{"formula": "Al2Ti2O7", "sg": "Fd-3m", "xc": "HSE06", "volume [Å³/atom]": 9.7}
{"formula": "Al3In3P4As2", "sg": "P3m1", "case": "(0001) in-plane biaxial strain of +3%", "xc": "r²SCAN", "volume [Å³/atom]": 24.9}
{"formula": "Sn4Cu2NbZr", "sg": "Cm", "xc": "SevenNet-0 (machine-learned potential)", "volume [Å³/atom]": 20.0}
{"formula": "2H-tungsten(IV) telluride", "sg": "P63/mmc", "case": "uniaxial strain ∥ [11-20]: -0.75%", "xc": "r2SCAN+rVV10", "volume [Å³/atom]": 25.7}
{"formula": "BiAu2AgBa4", "sg": "R3m", "case": "R3m site ordering, fraction of unlike pairs = 50%", "xc": "r²SCAN", "volume [Å³/atom]": 34.7}
{"formula": "TiSiC2", "sg": "R3m", "xc": "rSCAN", "volume [Å³/atom]": 11.7}
{"formula": "Al3BNP3", "sg": "Cm", "case": "(010) in-plane biaxial strain of -2%", "xc": "r²SCAN", "volume [Å³/atom]": 15.2}
{"formula": "PbAu2Ag", "sg": "Cmc21", "xc": "HISS+SOC", "volume [Å³/atom]": 20.6}
{"formula": "InScS3", "sg": "Cmc21", "xc": "rev-vdW-DF2", "volume [Å³/atom]": 23.3}
{"formula": "Mg3In2Si3", "sg": "Immm", "xc": "PBEsol", "volume [Å³/atom]": 19.4}
{"formula": "In4Au5AgSb4", "sg": "P-1", "case": "at p = 3 GPa", "xc": "r²SCAN", "volume [Å³/atom]": 23.2}
{"formula": "Al3In3Sb2As4", "sg": "P3m1", "xc": "AM05", "volume [Å³/atom]": 28.1}